monoclinic RbTl<sub>3</sub>Br<sub>6</sub> (space group #14) by r2SCAN+rVV10 -> calculated minimum direct energy gap 1.83 eV, calculated band gap with SOC 1.73 eV
trigonal CsIn<sub>3</sub>Br<sub>8</sub> (space group #164) by r2SCAN+rVV10 -> heat of formation -1.1 eV atom⁻¹
tetragonal BaSr<sub>4</sub>Te<sub>5</sub> (space group #139) by r2SCAN+rVV10 -> electron DOS effective mass 0.62 m_0, effective density of states in the conduction band at 300 K 1.2e+19 cm⁻³, splitting between the lowest and second-lowest conduction bands 0.23 eV, m<sub>h</sub> 0.67 m_0, m*<sub>DOS</sub>,h 1.3 m_0, VB effective density of states at 300 K 3.8e+19 cm⁻³
hexagonal AcI<sub>3</sub> (actinium(III) iodide) (space group #176) by r2SCAN+rVV10 shifted to the HSE06 gap -> n(E ⊥ c) at 589 nm 2.24, refractive index along the c axis at 589 nm 2.29
BaCuPu2N4 (space group Cmcm) by r2SCAN meta-GGA -> electron occupation of the 5f subshell per plutonium atom 4.9, barycentre of the filled part of the Pu 5f band referenced to the Fermi energy -1.65 eV, electron occupation of the 2p subshell per nitrogen atom 4.0, barycentre of the filled part of the N 2p band referenced to the Fermi energy -3.01 eV
monoclinic CsNiO<sub>2</sub> (space group #12) by r2SCAN+U -> VB effective density of states at 300 K 4.2e+20 cm⁻³, ΔE to next VB (same spin) 0.00 eV, magnitude of the VBM offset between spin channels 0.02 eV
tetragonal Ba<sub>2</sub>MgAu<sub>4</sub>Sb<sub>3</sub> (space group #115) by r2SCAN+rVV10 -> ħω_p 3.40 eV, √⟨v_F²⟩ 5.74 ×10⁵ m/s, product of resistivity and mean free path 27.1 ×10⁻¹⁶ Ω m², minimum plasma frequency 2.70 eV, maximum Drude plasma frequency 3.69 eV, ρλ along the most favorable axis 22.1 ×10⁻¹⁶ Ω m²
AuSc6S4 (space group Cmcm) by r2SCAN meta-GGA -> N(E<sub>F</sub>) including spin-orbit coupling 0.55 per eV per atom
rhombohedral Be2MgBaCl8 (space group R-3) by r2SCAN meta-GGA -> in-plane (ab) hole effective mass 9.6 m_0, m<sub>h</sub>* along c 11 m_0
PbCdGeO5 (space group C2/c) by r2SCAN meta-GGA -> average QTAIM atomic volume of Pb 13.4 Å^3, average QTAIM atomic volume of Cd 15.5 Å^3, average QTAIM atomic volume of Ge 8.1 Å^3, average QTAIM atomic volume of O 14.2 Å^3
orthorhombic Ca<sub>8</sub>Rh<sub>3</sub>Pd<sub>2</sub> (space group #65) by r2SCAN meta-GGA -> average net Bader charge per Ca atom 1.24 e, average net Bader charge per Rh atom -1.98 e, average net Bader charge per Pd atom -2.01 e
trigonal Zr<sub>2</sub>PdZn<sub>6</sub> (space group #164) by r2SCAN meta-GGA -> unscreened Drude plasma frequency ħω_p 3.45 eV, lowest of the three principal unscreened plasma energies 3.18 eV, lowest plasmon energy 13.60 eV, negative of the ratio of the real to the imaginary part of the permittivity at 633 nm 0.29, opaque-surface solar absorptance α<sub>sol</sub> 38 %, VLT (10 nm film) 28 %